Computed values

With PBEsol, we obtain for Si: the Si(001) surface with 3 Cl added and 2 Si removed, structure bf96d3 a ΔE vs. initial structure of -0.28 eV.